First-principles data

r2SCAN gives intermetallic Sr$_3$Ag$_4$Al$_4$ in I$\bar{4}$3m, no. 217 a V$_{zz}$(Al) of -0.40 ×10²¹ V/m², an Al-site field-gradient asymmetry parameter of 0.00, an unsigned quadrupole coupling constant (QCC) of Al of 1.40 MHz and a maximum aluminum nuclear quadrupole resonance (NQR) frequency of 0.421 MHz.
r2SCAN gives rubidium sodium tin fluoride (RbNaSnF$_6$) in P$\bar{3}$1c, no. 163 a V$_{zz}$(Rb) of -2.12 ×10²¹ V/m², a Rb-site field-gradient asymmetry parameter of 0.00, an unsigned quadrupole coupling constant (QCC) of Rb of 6.84 MHz, a maximum rubidium nuclear quadrupole resonance (NQR) frequency of 3.42 MHz, a V$_{zz}$(Na) of 0.57 ×10²¹ V/m² and a Na-site field-gradient asymmetry parameter of 0.00.
r2SCAN predicts that intermetallic YMg$_2$Al in P4/mmm, no. 123 has a V$_{zz}$(Y) of 3.60 ×10²¹ V/m², an Y-site field-gradient asymmetry parameter of 0.00, a V$_{zz}$(Mg) of 0.90 ×10²¹ V/m², a Mg-site field-gradient asymmetry parameter of 0.07, an unsigned quadrupole coupling constant (QCC) of Mg of 4.32 MHz and a maximum magnesium nuclear quadrupole resonance (NQR) frequency of 1.29 MHz.
r2SCAN+rVV10 gives At$_6$Rb$_2$Ti in Fm$\bar{3}$m, no. 225 a V$_{zz}$(Rb) of 0.00 ×10²¹ V/m², a V$_{zz}$(Ti) of 0.00 ×10²¹ V/m², a V$_{zz}$(At) of 64.4 ×10²¹ V/m² and an At-site field-gradient asymmetry parameter of 0.00.
r2SCAN predicts that silver magnesium zirconium fluoride (Ag$_2$MgZr$_2$F$_{14}$) in C2/m, no. 12 has a V$_{zz}$(Ag) of -16.3 ×10²¹ V/m², an Ag-site field-gradient asymmetry parameter of 0.46, a V$_{zz}$(Mg) of -0.42 ×10²¹ V/m², a Mg-site field-gradient asymmetry parameter of 0.12, an unsigned quadrupole coupling constant (QCC) of Mg of 2.03 MHz and a maximum magnesium nuclear quadrupole resonance (NQR) frequency of 0.608 MHz.
r2SCAN+rVV10 gives F$_6$HPt in C2/m, no. 12 a V$_{zz}$(H) of 0.90 ×10²¹ V/m², a H-site field-gradient asymmetry parameter of 0.44, an unsigned quadrupole coupling constant (QCC) of H of 0.062 MHz and a maximum hydrogen nuclear quadrupole resonance (NQR) frequency of 0.053 MHz.
r2SCAN+U predicts that MgV4Sb2(PO4)6 in C2 has a V$_{zz}$(Mg) of -1.56 ×10²¹ V/m², a Mg-site field-gradient asymmetry parameter of 0.62, an unsigned quadrupole coupling constant (QCC) of Mg of 7.50 MHz, a maximum magnesium nuclear quadrupole resonance (NQR) frequency of 2.11 MHz, a V$_{zz}$(Sb) of -13.4 ×10²¹ V/m² and a Sb-site field-gradient asymmetry parameter of 0.10.
r2SCAN gives MgCo4Si6 in I-42m a V$_{zz}$(Mg) of 2.08 ×10²¹ V/m², a Mg-site field-gradient asymmetry parameter of 0.00, an unsigned quadrupole coupling constant (QCC) of Mg of 10.0 MHz, a maximum magnesium nuclear quadrupole resonance (NQR) frequency of 3.00 MHz, a V$_{zz}$(Co) of -3.06 ×10²¹ V/m² and a Co-site field-gradient asymmetry parameter of 0.45.
r2SCAN+rVV10 gives vacancy-ordered double perovskite caesium hafnium iodide a V$_{zz}$(Cs) of 0.00 ×10²¹ V/m², a V$_{zz}$(Hf) of 0.00 ×10²¹ V/m², a V$_{zz}$(I) of 21.5 ×10²¹ V/m², an I-site field-gradient asymmetry parameter of 0.00, an unsigned quadrupole coupling constant (QCC) of I of 358 MHz and a maximum iodine nuclear quadrupole resonance (NQR) frequency of 107 MHz.
r2SCAN+U gives Ca1 F8 Li1 U1 in I-4, no. 82 a V$_{zz}$(Li) of 0.128 ×10²¹ V/m², a Li-site field-gradient asymmetry parameter of 0.00, an unsigned quadrupole coupling constant (QCC) of Li of 0.124 MHz, a maximum lithium nuclear quadrupole resonance (NQR) frequency of 0.062 MHz, a V$_{zz}$(Ca) of -0.38 ×10²¹ V/m² and a Ca-site field-gradient asymmetry parameter of 0.00.
r2SCAN predicts that AsBa$_5$Si$_2$ in I4/mcm, no. 140 has a V$_{zz}$(Si) of 3.02 ×10²¹ V/m², a Si-site field-gradient asymmetry parameter of 0.23, a V$_{zz}$(As) of 4.79 ×10²¹ V/m², an As-site field-gradient asymmetry parameter of 0.00, an unsigned quadrupole coupling constant (QCC) of As of 36.0 MHz and a maximum arsenic nuclear quadrupole resonance (NQR) frequency of 18.0 MHz.
r2SCAN gives sodium manganese vanadium selenide (Na$_2$Mn$_2$VSe$_6$) in C2/m, no. 12 a V$_{zz}$(Na) of -0.41 ×10²¹ V/m², a Na-site field-gradient asymmetry parameter of 0.33, an unsigned quadrupole coupling constant (QCC) of Na of 1.02 MHz, a maximum sodium nuclear quadrupole resonance (NQR) frequency of 0.520 MHz, a V$_{zz}$(Mn) of 0.83 ×10²¹ V/m² and a Mn-site field-gradient asymmetry parameter of 0.39.
r2SCAN+U gives tantalum vanadium molybdenum oxide (TaVMoO$_6$) in P$\bar{3}$1c, no. 163 a V$_{zz}$(Ta) of 9.90 ×10²¹ V/m², a Ta-site field-gradient asymmetry parameter of 0.00, an unsigned quadrupole coupling constant (QCC) of Ta of 759 MHz, a maximum tantalum nuclear quadrupole resonance (NQR) frequency of 163 MHz, a V$_{zz}$(V) of 7.71 ×10²¹ V/m² and a V-site field-gradient asymmetry parameter of 0.00.
r2SCAN gives barium protactinium zirconium oxide (Ba$_3$PaZr$_2$O$_9$) in P$\bar{3}$m1, no. 164 a V$_{zz}$(Zr) of 0.59 ×10²¹ V/m², a Zr-site field-gradient asymmetry parameter of 0.00, an unsigned quadrupole coupling constant (QCC) of Zr of 2.52 MHz and a maximum zirconium nuclear quadrupole resonance (NQR) frequency of 0.755 MHz.
r2SCAN gives intermetallic Pd$_2$Ag in I4/mmm, no. 139 a V$_{zz}$(Pd) of -3.32 ×10²¹ V/m², a Pd-site field-gradient asymmetry parameter of 0.00, an unsigned quadrupole coupling constant (QCC) of Pd of 53.0 MHz, a maximum palladium nuclear quadrupole resonance (NQR) frequency of 15.9 MHz, a V$_{zz}$(Ag) of -1.57 ×10²¹ V/m² and an Ag-site field-gradient asymmetry parameter of 0.00.
r2SCAN gives Sc2CoAl4Si2 in I4/mmm a V$_{zz}$(Si) of -0.33 ×10²¹ V/m² and a Si-site field-gradient asymmetry parameter of 0.00.
r2SCAN gives lanthanum actinium nickel antimonide (LaAcNi$_2$Sb$_2$) in P$\bar{3}$m1, no. 164 a V$_{zz}$(La) of -2.09 ×10²¹ V/m², a La-site field-gradient asymmetry parameter of 0.00, an unsigned quadrupole coupling constant (QCC) of La of 10.4 MHz, a maximum lanthanum nuclear quadrupole resonance (NQR) frequency of 2.23 MHz, a V$_{zz}$(Ac) of -10.7 ×10²¹ V/m² and an Ac-site field-gradient asymmetry parameter of 0.00.
r2SCAN predicts that magnesium iridium palladium silicide (Mg$_2$Ir$_3$PdSi$_4$) in P$\bar{4}$m2, no. 115 has a V$_{zz}$(Mg) of 1.06 ×10²¹ V/m², a Mg-site field-gradient asymmetry parameter of 0.01, an unsigned quadrupole coupling constant (QCC) of Mg of 5.08 MHz, a maximum magnesium nuclear quadrupole resonance (NQR) frequency of 1.52 MHz, a V$_{zz}$(Pd) of 9.68 ×10²¹ V/m² and a Pd-site field-gradient asymmetry parameter of 0.00.
r2SCAN+U+rVV10 predicts that KZnCrCl6 in P-31c has a V$_{zz}$(Cl) of -10.5 ×10²¹ V/m², a Cl-site field-gradient asymmetry parameter of 0.85, an unsigned quadrupole coupling constant (QCC) of Cl of 20.7 MHz and a maximum chlorine nuclear quadrupole resonance (NQR) frequency of 11.5 MHz.
r2SCAN predicts that triiron silicide (Fe$_3$Si) in Immm, no. 71 has a V$_{zz}$(Si) of 1.39 ×10²¹ V/m² and a Si-site field-gradient asymmetry parameter of 0.34.
r2SCAN predicts that intermetallic Ca$_2$Au$_9$Bi in R$\bar{3}$m, no. 166 has a V$_{zz}$(Ca) of 0.25 ×10²¹ V/m², a Ca-site field-gradient asymmetry parameter of 0.00, an unsigned quadrupole coupling constant (QCC) of Ca of 0.246 MHz, a maximum calcium nuclear quadrupole resonance (NQR) frequency of 0.053 MHz, a V$_{zz}$(Bi) of -51.9 ×10²¹ V/m² and a Bi-site field-gradient asymmetry parameter of 0.00.
r2SCAN+rVV10 gives niobium oxide triiodide (NbOI$_3$) in C2, no. 5 a V$_{zz}$(Nb) of -22.0 ×10²¹ V/m², a Nb-site field-gradient asymmetry parameter of 0.16, an unsigned quadrupole coupling constant (QCC) of Nb of 170 MHz, a maximum niobium nuclear quadrupole resonance (NQR) frequency of 28.3 MHz, a V$_{zz}$(O) of -1.96 ×10²¹ V/m² and an O-site field-gradient asymmetry parameter of 0.24.
r2SCAN+U gives MnO$_6$SbSn in C2/c, no. 15 a V$_{zz}$(Sb) of 8.72 ×10²¹ V/m², a Sb-site field-gradient asymmetry parameter of 0.31, an unsigned quadrupole coupling constant (QCC) of Sb of 114 MHz and a maximum antimony nuclear quadrupole resonance (NQR) frequency of 33.7 MHz.
r2SCAN+rVV10 gives TlCuZrTeS2 in Cmcm a V$_{zz}$(Tl) of 8.06 ×10²¹ V/m², a Tl-site field-gradient asymmetry parameter of 0.85, a V$_{zz}$(Cu) of 1.85 ×10²¹ V/m², a Cu-site field-gradient asymmetry parameter of 0.25, an unsigned quadrupole coupling constant (QCC) of Cu of 9.84 MHz and a maximum copper nuclear quadrupole resonance (NQR) frequency of 4.97 MHz.